Formula; Symmetry; System; Method; Remark; Volume [Å^3/atom]
cesium yttrium selenide CsYSe2; R-3m, No. 166; -; vdW-DF-C09; -; 31.2
Z phase (TaCrN); -; -; PET-OMat-S (machine-learned potential); -; 11.2
PNO; Cc, No. 9; +1.5% biaxial strain in the (001) plane; r2SCAN; -; 12.8
aluminum ruthenium boride AlRu2B2; P4/mbm, No. 127; -; MACE-MPA-0 (machine-learned potential); doubtful: it relaxed to a cell whose proportions differ from the given one's by over 8%; 10.1
La-Zn-Pd compound LaZn4Pd; F-43m, No. 216; -; r2SCAN; -; 17.6
magnesium gallium oxide Mg3Ga2O6; R3m, No. 160; -; PBEsol+D3(BJ); -; 10.9
SrMgYWO6; Cm, No. 8; -; HSE06; -; 12.8
PbTiTeO6; P312, No. 149; -; PBEsol; -; 14.0
Hf2TiSiO8; I-4m2, No. 119; at 6 GPa; PBEsol; -; 11.1
Ca3HgF8; Pm-3m; -; LDA; -; 12.9
Hf-Pd-Ag-Sn compound HfPdAgSn; F-43m, No. 216; -; LDA; -; 17.6
BaSrMg2; P4/mmm; -; HSE06; -; 39.7
magnesium gallium sulfide Mg2Ga2S5; P-3m1, No. 164; -; rVV10; -; 20.6
KNa2BiBr6; R3; -; MACE-MPA-0 (machine-learned potential); -; 35.5
Ba2CaSiO; C2/m, No. 12; -; PBEsol; -; 26.6
magnesium nitride Mg3N2; P6_3/mmc, No. 194; -; PBEsol; -; 12.6
SrLiIn4Pd2; Immm; -; SG4; -; 21.6
CaAsPN4; Cc, No. 9; -; PBEsol; -; 12.6
InGa5N4As2; P1, No. 1; -; r2SCAN; -; 15.2
rubidium yttrium scandium sulfide Rb2YScS4; P-3m1, No. 164; -; optB86b-vdW; -; 25.3
LiInTe2; P-3m1; +0.75% uniaxial strain along [11-20]; PET-OMat-S (machine-learned potential); -; 28.1
indium gallium arsenide In3GaAs4; P-4m2, No. 115; -; PBEsol; -; 26.8
titanium niobium vanadium nitride Ti2NbV3N6; R3, No. 146; -; r2SCAN+SOC; -; 9.4
HfZrCo2As2; P-4m2; -; PET-OMat-S (machine-learned potential); -; 16.4